* SiO2 (amorphous, dried, strained and exposed Si, free OH: 1.4/nm²), C atom (in C5H13AlO; bonded to H, O and 2 C) of reacted AlMe2(OiPr) (inserted into a surface Si-O bond), at a coverage of 0.69/nm²: PBEsol ΔSCF on r2SCAN+rVV10 geometries (remark: its lab check passed, but had no case like this; one small patch, and a learned potential made the glass; the surface is metastable, as it has a lower form; other products may be lower) carbon 1s ionisation energy referred to the adsorbate-free surface's vacuum level after calibration against a single measured line 293.16 eV